DFT results

compound; space group; system; theory; remark; result; experiment
Ni7Si3; C2/m; interstitial Li; DFT (r2SCAN); -; "insertion voltage V_ins (one Li atom added) -2.06 V; ΔV on adding one Li atom 13.9 Å³; change in the cell's net magnetic moment due to a single lithium interstitial 0.00 μB"; -
monoclinic Ca₅Pd₂; C2/c; -; DFT (r2SCAN); -; "shear modulus G 15 GPa; elastic modulus (E) 39 GPa"; -
ZrPd4Au4; I4/mmm; (301) surface; DFT (r2SCAN); on (301), S nearest to Zr, H to Pd; "DFT-r2SCAN reaction barrier for H₂S dissociation from the adsorbed molecular precursor 0.02 eV; r2SCAN saddle-point energy for H₂S dissociation -0.798 eV"; -
YWN3; C2/c; As on W's site; r2SCAN, against HSE06's band edges; -; "donor CTL below the CB minimum 2.10 eV; energy of the defect's acceptor level (E_VBM = 0) 1.28 eV; deepest defect transition level, from the nearer of the VBM and CBM 1.28 eV"; -
La2NiO4; Cmce; interstitial O; r2SCAN+U; -; "binding energy (BE) of one additional O atom -0.31 eV; ΔV on adding one O atom 9.0 Å³; change in the cell's net magnetic moment due to a single oxygen interstitial 0.00 μB; abs(ΔV) for one added O atom 9.04 Å³"; -
orthorhombic SrAgGe₂; Pnma; -; DFT (r2SCAN); -; E_form -0.43 eV per atom; -
monoclinic Zn₂HfO₄; C2/m; N interstitial; r2SCAN, against HSE06's band edges; -; "donor CTL below the CB minimum 2.53 eV; energy of the defect's acceptor level (E_VBM = 0) 2.66 eV; deepest defect transition level, from the nearer of the VBM and CBM 2.02 eV"; -
Ca16Mg7WBi16; P1; -; hybrid DFT (HSE06); -; theoretical electronic band gap 0.64 eV; -
Y4Mo4O11; Pbam; (011) surface; r2SCAN+rVV10; -; surface energy per unit area 2.21 J/m2; -
tetragonal NiRhSn₄; I422; -; DFT (r2SCAN); -; atomic volume 19.2 Å³ per atom; -
monoclinic TaMo₅; C2/m; -; DFT (r2SCAN); -; "shear modulus G 120 GPa; elastic modulus (E) 311 GPa"; -
triclinic MoSb₃C₈N₈H₂₀F₂₄; P1; -; r2SCAN+rVV10; -; "shear modulus G 10 GPa; elastic modulus (E) 25 GPa"; -
monoclinic NaSnSbTe₃; C2/m; -; r2SCAN+rVV10; -; atomic volume 31.1 Å³ per atom; -
monoclinic N₂S₃O₅; P2₁/c; -; r2SCAN+rVV10; -; "self-trapped hole level depth 0.73 eV; stabilisation energy of the self-trapped hole relative to the delocalised hole 0.281 eV"; -
LiY4Zn3; I4/mmm; (001) surface; DFT (r2SCAN); -; surface energy per unit area 1.04 J/m2; -
trigonal Ca₇HgTa₃₂O₈₈; P312; -; DFT (r2SCAN); -; atomic volume 12.9 Å³ per atom; -
Tl6Te3S; C2/m; -; hybrid DFT (HSE06); -; theoretical electronic band gap 0.14 eV; -
cubic BaSrInSbO₆; F-43m; -; hybrid DFT (HSE06); -; theoretical electronic band gap 2.87 eV; -
Pd5Se8; F-43m; -; DFT (r2SCAN); -; E_form -0.30 eV per atom; -
monoclinic Cu₂TiTe₃; C2/m; neutral Cu-site vacancy; DFT (r2SCAN); -; total magnetic moment change ΔM upon vacancy formation 0.00 μB; -
(001)-oriented orthorhombic TaNb₂B₄ surface; Immm; -; DFT (r2SCAN); -; E_vac − EF 3.96 eV; -
α-Ta2C; P-3m1; -; r2SCAN+rVV10; -; E_form -0.72 eV per atom; formation enthalpy = -51 kcal/mol (298 K)
ScPd4Au4; I4/mmm; -; DFT (r2SCAN); -; E_form -0.46 eV per atom; -
(110)-oriented triclinic Te₁₇Se₁₂ surface; P1; -; r2SCAN+rVV10; -; surface energy per unit area 0.26 J/m2; -
monoclinic In₃₁CrTe₁₆S₃₂; Cm; -; r2SCAN+rVV10; -; atomic volume 30.6 Å³ per atom; -
ilmenite-type ZnMnO₃; -; -; r2SCAN+rVV10; the magnetic order is undecided; "maximum local moment m_max 2.51 μB; magnetic polarization J 0.73 T; lowest energy among non-FM spin configurations, referenced to FM 0.0 meV per magnetic atom"; -
monoclinic Mg₁₆Hf₇TaO₃₂; C2/m; -; DFT (r2SCAN); -; atomic volume 12.7 Å³ per atom; -
orthorhombic TaMo; Cmmm; -; DFT (r2SCAN); -; magnetization M 0.00 μB/atom; -
monoclinic Au₈TaO₄(AsO₄)₇; C2; -; DFT (r2SCAN); -; "D_calc 6.16 g cm⁻³; decomposition energy (negative if stable) 34 meV per atom; cohesive energy Ec 3.91 eV per atom"; -
rhombohedral Ba₂BiNbO₆; R-3; -; an optimally tuned hybrid (PBE-based); -; "tuned short-range exact-exchange mixing parameter 20.5 %; quadratic spread of the Wannier function used to tune the functional 1.48 Å²"; -
monoclinic SbO(PO₄); C2/c; -; an optimally tuned hybrid (PBE-based, with a spin-orbit correction); -; theoretical Eg^dir − Eg (optimally tuned hybrid) 0.00 eV; -
LiYOSe; P4/nmm; -; hybrid DFT (HSE06); -; theoretical electronic band gap 3.54 eV; -